DFT (LDA) gives Na4AsBr in No. 139 (-3% (001) biaxial strain) a strain energy per atom of 7.756 meV/atom and a mean in-plane normal stress in the tension-positive convention of -1.606 GPa.